Calculated properties

[rev-vdW-DF2//r2SCAN+rVV10] amorphous HfO2 with a surface F density of 6.7 nm⁻², reaction [C4H9S]* + Ru(tmm)(CO)3 → [C4H9S]Ru(tmm)(CO)2* + CO (Ru(tmm)(CO)3 = tricarbonyl(trimethylenemethane)ruthenium) at a full inhibitor layer of butanethiol (bound by BuSH + F* → C4H9S* + HF; 4.2 per nm²), in-plane cell area 1.19 nm² (remark: not checked against measurements; one patch of a glass that a learned potential made; the slab has a lower form): reaction energy before product desorption, relative to the separated reactants = 1.41 eV, reaction energy including product desorption, relative to the separated reactants = 1.57 eV
[transition-state theory on optB88-vdW//r2SCAN+rVV10] clean TiN(100) surface, reaction [C6H5N]H* + Si2Cl6 → [C6H5N]Si(SiCl3)Cl2* + HCl at a full inhibitor layer of aniline (bound by aniline → C6H6N* + ½ H2; 4.5 per nm²), less one molecule per cell,, lateral cell area 1.78 nm², under 10 Pa of gas (remark: not checked against measurements; from a constrained structure, not a true saddle; with estimated vibrations): lg(k/s⁻¹) for the reaction starting from the adsorbed state, 400 °C = 1.0
[transition-state theory on r2SCAN+rVV10] amorphous SiO2 surface bearing 4.1 OH groups per nm², reaction [C2H3O2]* + RuCpEt(CO)2 → [C2H3O2]Ru(C5H5)Et(CO)* + CO (RuCpEt(CO)2 = dicarbonyl(cyclopentadienyl)(ethyl)ruthenium) at a full inhibitor layer of acetic acid (bound by AcOH + OH* → C2H3O2* + H2O; 3.4 per nm²), lateral cell area 1.45 nm², under 10 Pa of gas (remark: not checked against measurements; an unconfirmed saddle; one patch of a glass that a learned potential made; the slab has a lower form; with estimated vibrations): log10 of the net rate per site in s⁻¹ at 150 °C, ignoring competing reactions = -22.4, log10 of the net rate per site in s⁻¹ at 250 °C, ignoring competing reactions = -18.3, log10 of the net rate per site in s⁻¹ at 350 °C, ignoring competing reactions = -15.6